Na3Sr3Sb2Bi (space group No. 189) / optB88-vdW / hole mass (harmonic mean over directions) 0.230 m_e
MnC18N5H16O4 (space group No. 2), +4.5% [001] uniaxial strain / r2SCAN+SOC (remark: doubtful) / hole mass (harmonic mean over directions) 1.452 m_e
C10H18Br2N4S2Sn (space group No. 2), -1.2% [010] uniaxial strain / optB88-vdW (remark: doubtful: the cell's symmetry or starting geometry may have kept it from a lower structure) / hole mass (harmonic mean over directions) 4.395 m_e
C2H6Hg (space group P21/c), on the lattice of C2H6Zn / r2SCAN+D3(BJ) (remark: doubtful) / hole mass (harmonic mean over directions) 1.216 m_e
S2As2O9 (space group P21/c), at 1 GPa / optB88-vdW (remark: doubtful) / hole mass (harmonic mean over directions) 2.610 m_e
LiMgAsO4 (space group No. 82) / TM (remark: doubtful) / hole mass (harmonic mean over directions) 4.011 m_e
Kr (space group No. 194), at 2 GPa / r2SCAN+D3(BJ) / hole mass (harmonic mean over directions) 1.469 m_e
ordered RuAsTe0.5Se0.5 (space group No. 2) / MS-B86bl (remark: doubtful) / hole mass (harmonic mean over directions) 0.501 m_e
BeSb2 (space group P21/c), at 5 GPa / r²SCAN / hole mass (harmonic mean over directions) 0.242 m_e
ordered Mg0.375Cd0.25Zn0.375O (space group No. 8) / r2SCAN+rVV10 / hole mass (harmonic mean over directions) 1.013 m_e
C8H4Cl2N2 (space group No. 15), at 1 GPa / rVV10 / hole mass (harmonic mean over directions) 1.630 m_e
Zn6TeS5 (space group P31m) / WC / hole mass (harmonic mean over directions) 0.384 m_e
NaAgMnH6 (space group No. 216) / PBEsol+SOC (remark: doubtful) / hole mass (harmonic mean over directions) 0.537 m_e
ZnO (space group No. 156), (0001) plane strained biaxially by +3.6%, remaining dimensions unchanged / r²SCAN / hole mass (harmonic mean over directions) 0.516 m_e / median energy of the optical transitions 7.130 eV / energy relative to the unstrained cell 30.77 meV/atom / mean in-plane stress, positive in tension 10.65 GPa; vs experimental value: unstrained ZnO (P63mc): hole mass 0.59 m_e (overall value)
ordered K0.5Li0.5NbS3 (space group No. 146) / GGA-PBEsol / hole mass (harmonic mean over directions) 0.658 m_e / shear modulus (Hill average) 11.93 GPa / Young's modulus (Hill average) 30.64 GPa / elastic constant C11 68.31 GPa / elastic constant C12 18.20 GPa
ordered P2Te0.25Se2.75 (space group No. 1) / r2SCAN+D3(BJ) (remark: doubtful) / hole mass (harmonic mean over directions) 0.822 m_e
Ga2SeTe2 (space group No. 44), +2.25% [100] uniaxial strain / GGA-PBEsol (remark: doubtful) / hole mass (harmonic mean over directions) 0.279 m_e
C5H5N3O (space group No. 2) / MS1 (remark: doubtful) / hole mass (harmonic mean over directions) 2.155 m_e
Ga2B3N5 (space group No. 8), +1.5% (010) biaxial strain / r²SCAN (remark: doubtful) / hole mass (harmonic mean over directions) 0.642 m_e
C12H4P2Se2 (space group No. 2) / DFT-LDA (remark: doubtful) / hole mass (harmonic mean over directions) 1.954 m_e
SnPtS4 (space group No. 74), at the lattice parameters of SnPtSe4 / r²SCAN / hole mass (harmonic mean over directions) 0.928 m_e
InTaF6 (space group No. 148) / GGA-PBEsol (remark: doubtful) / hole mass (harmonic mean over directions) 1.230 m_e
CO2 (space group Pa-3) / LAK (remark: doubtful) / hole mass (harmonic mean over directions) 5.104 m_e
Ag3AlGa2S6 (space group No. 159), +0.8% [11-20] uniaxial strain / r²SCAN (remark: doubtful) / hole mass (harmonic mean over directions) 0.619 m_e